Computed values

| Formula | Space group | Method | Result |
|---|---|---|---|
| HfZrB4 | P6/mmm | mBEEF | volume 9.9 Å³/atom |
| cubic CuNiTiMg | F-43m | r2SCAN | density of states within about 0.2 eV of the Fermi level 0.797 states/eV per atom; mean Fermi velocity 3.423 10⁵ m/s; Drude plasma energy (mean over directions) 4.480 eV; resistivity times mean free path, ρλ (mean over directions) 9.395 10⁻¹⁶ Ω m² |